| compound | space group | functional | remark | total magnetic moment per atom [μB per atom] |
|---|---|---|---|---|
| K2Zn3S4 | P2/c | r2SCAN | - | 0.0 |
| ZrNi₄Zn | F4̄3m | r2SCAN+rVV10 | - | 0.0 |
| Hf₂AsTe₂ | R3̄m | PBEsol | - | 0.0 |
| wurtz-stannite CZSiS | - | r2SCAN | - | 0.0 |
| La₆P₅ | C2/m | r2SCAN | - | 0.1 |
| Zr₅Au₃ | P4/mmm | r2SCAN | the magnetic order is undecided | 0.2 |
| antimony(III) sulfide | Fd3̄m | HSE06+D3 | - | 0.0 |
| MgZn₂(AsO₄)₂ | P2₁/c | r2SCAN | - | 0.0 |
| Zr₄SiC₃ | P6₃/mmc | r2SCAN | - | 0.0 |
| SrPtSi | P6̄m2 | r2SCAN | - | 0.0 |
| Li2ZnSnSe4 | Pc | r2SCAN | - | 0.0 |
| Gd2MgPtO6 | P21/c | r2SCAN | - | 0.0 |
| Bi₄Ga₂S₉ | P3̄c1 | HSE06+D3 | - | 0.0 |
| Zr₃O₂ | R3̄c | r2SCAN | - | 0.0 |
| hafnium triselenide | P2₁/m | rev-vdW-DF2 | - | 0.0 |
| CaCl2-type platinum(IV) oxide | - | r2SCANh | - | 0.0 |
| Zn₂Ti₅N₃ | R3̄m | r2SCAN | - | 0.0 |
| BaHo₂NiO₅ | Immm | r2SCAN+U | 4f moments left out | 0.0 |
| K₃In₄Bi₄ | C2/m | r2SCAN+rVV10 | - | 0.0 |
| triclinic nickel(II) metavanadate | - | r2SCAN | - | 0.0 |
| Sc₃P₂Te | Immm | r2SCAN | - | 0.0 |
| M-LiTa₃O₈ | - | r2SCANh | - | 0.0 |
| CrSnSe3 | R-3 | r2SCAN+rVV10 | the magnetic order is undecided | 0.6 |
| YVO₂(SeO₃)₂ | Aem2 | r2SCAN+rVV10 | - | 0.0 |
| monoclinic Pt₃Si | - | r2SCAN | - | 0.0 |
| BaCu₂Al₃ | Cmcm | r2SCAN | - | 0.0 |
| YIr2P | I41/amd | PBEsol | - | 0.0 |
| Tm₂Ir₃Ga₉ | Cmcm | r2SCAN | 4f moments left out | 0.0 |
| Ba₂Hg₃Tl₃ | R3m | r2SCAN | - | 0.0 |
| CaCd(CO3)2 | R-3 | r2SCAN | - | 0.0 |
| tetrasodium orthosilicate | P1̄ | HSE06 | - | 0.0 |
| ScIrO₄ | P2₁/c | r2SCAN | - | 0.0 |